DFT results

Calculations on RbNaPd4P4 in Amm2 with r2SCAN yield a net magnetic moment μ of 0.0 μ_B/atom.

Calculations on LuOCl in R-3m with r²SCAN+rVV10 yield a net magnetic moment μ of 0.0 μ_B/atom.

With r²SCAN+rVV10, we obtain for Li2OsO5 in I4mm a net magnetic moment μ of 0.0 μ_B/atom.

With r2SCAN, we obtain for (H3O)Br in R3m a net magnetic moment μ of 0.0 μ_B/atom.

With r2SCAN, we obtain for WON in P2_1/c a net magnetic moment μ of 0.0 μ_B/atom.

Calculations on Mo2CBi2 in P63/mmc with r2SCAN yield a net magnetic moment μ of 0.0 μ_B/atom.

With r2SCAN, we obtain for ScFe6B6 in Cmmm a net magnetic moment μ of 1.1 μ_B/atom.

Calculations on Ba2PtO in P6_3/mmc with r2SCAN yield a net magnetic moment μ of 0.0 μ_B/atom.

Calculations on BaLa5Sb3 in I4/mmm with PBE yield a net magnetic moment μ of 0.0 μ_B/atom.

Calculations on GaAlSeS2 in P-3m1 with r²SCAN+rVV10 yield a net magnetic moment μ of 0.0 μ_B/atom.

Calculations on RhCu4Zn in Cmmm with r2SCAN yield a net magnetic moment μ of 0.0 μ_B/atom.

With r2SCAN, we obtain for Sr4P6N12S in I-43m a net magnetic moment μ of 0.0 μ_B/atom.

Calculations on MgGeBr4 in R-3m with rev-vdW-DF2 yield a net magnetic moment μ of 0.0 μ_B/atom.

With PBE, we obtain for LiBeSi in P6_3/mmc a net magnetic moment μ of 0.0 μ_B/atom.

Calculations on Hg2InTaO6 in R-3 with r2SCAN yield a net magnetic moment μ of 0.0 μ_B/atom.

Calculations on PbMg2SnO6 in R-3 with r²SCAN+rVV10 yield a net magnetic moment μ of 0.0 μ_B/atom.